Calculated properties

With r²SCAN, we obtain for Cu-doped Σ3 (111)[1-10] symmetric tilt grain boundary of fcc Ir (areal solute density 1/0.77 nm⁻²) (remark: not checked against measurements) an energy change on moving the solute from a substitutional site in bulk Ir to its most stable site on either fracture surface of -0.34 eV.
With r²SCAN, we obtain for Th at the Ir/TiN coincidence phase boundary with (111) planes facing each other and N-terminated TiN (interfacial solute density of one atom per 1.02 nm², 16:13 surface cells in coincidence at 13.9°, TiN side strained by 0.8% and 0.8%) (remark: not checked against measurements; an idealized interface, with no sites tried inside the TiN) a solute segregation energy to the free TiN fracture surface relative to a substitutional site in bulk Ir (negative if bound) of -5.56 eV.